Computed values

When a Mo atom (bonded to 10 Mo at 2.58 to 3.23 Å and 1 Ti at 3.02 Å; bonded to the added Ti; in the electrode's outer plane) at Ti on Al's site (2.3 Å into the amorphous Al2O3 from the electrode's outer plane) in a stack of a-Al2O3 between two Mo(110) contacts (6.2 extra O/nm²) is calculated with PBEsol ΔSCF on r2SCAN geometries (remark: atoms' shifts narrowly missed their lab check; one small model of the interface; the stack has a lower, rebuilt form; includes a wider rearrangement of the stack; atoms move off their sites), the E_B(Mo 3d, with defect) − E_B(Mo 3d, same atom without defect) is -0.22 eV, the initial-state term of ΔE_B(Mo 3d) relative to the same atom in the defect-free model is -0.19 eV and the core-hole screening contribution to the Mo 3d shift with respect to the same atom in the absence of the defect is -0.03 eV.